We ran DFT-HSE06 on a sheet of Sn2SeTe and found that its calculated band gap is 0.7 eV.
When Sn$_3$Te$_4$ (space group R-3m) (fixed Pt$_3$Te$_4$ cell) is calculated with HSE12s, the calculated band gap is 0.0 eV.
We ran BEEF-vdW on F$_4$GeNi (space group C2/c) (under 3 GPa) and found that its calculated band gap is 1.5 eV.
We ran HSE06+D3(BJ) on AsBi$_2$Se$_2$ (space group C2/m) (under 8 GPa) and found that its calculated band gap is 0.0 eV.
When Pt7Al (space group Fm-3m) (+3% uniaxial strain along [111]) is calculated with DFT-r2SCAN, the calculated band gap is 0.0 eV.
We ran GW (G₀W₀@HSE06) on CrBr2 (space group C2/m) and found that its calculated band gap is 4.3 eV.
When MoSSe$_9$Ta$_4$ (space group R3m) ((0001) plane strained biaxially by +2.4%) is calculated with DFT-r2SCAN, the calculated band gap is 0.0 eV.
We ran DFT-HSE06 on CsO$_4$Rb$_2$Tc (space group I-4) and found that its calculated band gap is 2.3 eV.
When RbKHgSb (space group P-3m1) is calculated with DFT-HSE06, the calculated band gap is 0.0 eV.
When chalcopyrite CdP$_2$Si ([110] axis strained uniaxially by -1.6%) is calculated with r²SCAN0+SOC, the calculated band gap is 2.9 eV. Experimentally, unstrained CdP2Si (chalcopyrite, I-42d) has a band gap of 2.2 eV (298 K).
When Pb$_3$S$_2$Se (space group C2/c) is calculated with DFT-HSE06, the calculated band gap is 0.7 eV.
We ran r²SCAN+rVV10 on TiSn2S4Se2 (space group C2/m) (on the lattice of ZrSn2S4Se2) and found that its calculated band gap is 0.2 eV.
We ran BEEF-vdW on Pb3Zn4S3Te4 (space group R3m) and found that its calculated band gap is 0.0 eV.
We ran HSE06+D3(BJ) on C5H7N3O3 (space group P21/c) and found that its calculated band gap is 3.1 eV.
We ran MN15-L on C$_3$Hf$_5$SiTa (space group P3m1) and found that its calculated band gap is 0.0 eV.
We ran DFT-HSE06 on oxide argyrodite BrLi$_6$O$_5$P ((001) in-plane biaxial strain of +1.5%, no out-of-plane cell relaxation) and found that its calculated band gap is 6.9 eV.